At the PBEsol+D3(BJ) level, Ba2CaWO6 (barium calcium tungsten oxide) (Fm-3m) shows a lowest zone-center optical phonon frequency (negative if imaginary) of -104.5 cm-1, a mean high-frequency relative permittivity of 4.615, a static refractive index n(0) averaged over directions of 2.148 and a ne − no of 0.000.
According to r²SCAN+D3(BJ), Sn4HfS4Se6 (P3m1) has a lowest zone-center optical phonon frequency (negative if imaginary) of 12.75 cm-1.
According to rev-vdW-DF2, HfZrSe3Te (P3m1) (under biaxial strain of +2% in the (0001) plane) has a lowest zone-center optical phonon frequency (negative if imaginary) of 27.48 cm-1.
At the r2SCAN level, LaPbSbO6 (P312) (under biaxial strain of +2% in the (11-20) plane) shows a lowest zone-center optical phonon frequency (negative if imaginary) of 95.19 cm-1, a mean high-frequency relative permittivity of 4.093 and a static refractive index n(0) averaged over directions of 2.023.
According to PBEsol, CaRh3InGe (P-6m2) has a lowest zone-center optical phonon frequency (negative if imaginary) of -28.41 cm-1.
According to PBEsol, HfZrSn2S8 (I-4m2) has a lowest zone-center optical phonon frequency (negative if imaginary) of -59.28 cm-1.
At the HSE06 level, MgScPt (Cmcm) (under biaxial strain of -4.5% in the (001) plane) shows a lowest zone-center optical phonon frequency (negative if imaginary) of 54.73 cm-1.
According to MACE-MPA-0+D3(BJ) (machine-learned potential), K5AuO2Se (P4/mmm) has a lowest zone-center optical phonon frequency (negative if imaginary) of 64.01 cm-1.
According to PBEsol, Ta4Au (Fmmm) (-3% biaxial strain parallel to (010), zero out-of-plane strain) has a lowest zone-center optical phonon frequency (negative if imaginary) of 21.89 cm-1.
At the PBEsol level, L10 TaIr shows a lowest zone-center optical phonon frequency (negative if imaginary) of 126.0 cm-1.
At the PBEsol level, Hf2SiN (P6_3/mmc) shows a lowest zone-center optical phonon frequency (negative if imaginary) of 68.62 cm-1.
At the r2SCAN level, Mg2CdZnTe2Se2 (Pmm2) shows a lowest zone-center optical phonon frequency (negative if imaginary) of 41.60 cm-1, a mean high-frequency relative permittivity of 5.757 and a static refractive index n(0) averaged over directions of 2.399.
At the HSE06 level, ZrPtSi2 (R-3m) shows a lowest zone-center optical phonon frequency (negative if imaginary) of 133.5 cm-1.
At the HSE06 level, NaYRuH6 (F-43m) shows a lowest zone-center optical phonon frequency (negative if imaginary) of 168.8 cm-1.
According to SevenNet-l3i5 (machine-learned potential), NiVP2 (P63/mmc) has a lowest zone-center optical phonon frequency (negative if imaginary) of 106.9 cm-1.
According to PBEsol, ZnAl2HfO6 (R3) has a lowest zone-center optical phonon frequency (negative if imaginary) of 125.6 cm-1, a mean high-frequency relative permittivity of 4.169, a static refractive index n(0) averaged over directions of 2.042 and a ne − no of -0.070.
At the PBEsol level, Li2ZnI4 (lithium tetraiodozincate) (Cmmm) shows a lowest zone-center optical phonon frequency (negative if imaginary) of 38.29 cm-1, a mean high-frequency relative permittivity of 4.936 and a static refractive index n(0) averaged over directions of 2.222.
According to EAM (force field), Zr2AuAl3 (R-3m) has a lowest zone-center optical phonon frequency (negative if imaginary) of 60.99 cm-1.
According to PET-OMAD-S (machine-learned potential), In2Al2N3P (Pmm2) has a lowest zone-center optical phonon frequency (negative if imaginary) of 80.91 cm-1.
At the EAM (force field) level, Pt8NiPd (P4/m) (+0.8% biaxial strain in the (001) plane) shows a lowest zone-center optical phonon frequency (negative if imaginary) of 76.69 cm-1.
At the PBEsol level, Sr2OIBr (Ima2) (under biaxial strain of -0.75% in the (100) plane) shows a lowest zone-center optical phonon frequency (negative if imaginary) of 49.00 cm-1, a mean high-frequency relative permittivity of 3.819 and a static refractive index n(0) averaged over directions of 1.954.
At the PBEsol level, Pb5HgS6 (P-3m1) shows a lowest zone-center optical phonon frequency (negative if imaginary) of 25.63 cm-1.
According to HSE06, TaGa2Al3 (P-4m2) (lattice fixed to that of HfGa2Al3) has a lowest zone-center optical phonon frequency (negative if imaginary) of 93.91 cm-1.
According to r2SCAN, CaAg2Se2 (P-3m1) has a lowest zone-center optical phonon frequency (negative if imaginary) of 66.62 cm-1.